First-principles data

CH3CH2CH2 adsorbed on Si-terminated CoSi2(111) / optB88-vdW//rev-vdW-DF2 (remark: the same calculation in rev-vdW-DF2 missed its lab check) / formation energy ΔEf with respect to gaseous CH4 and H2: 1.27 eV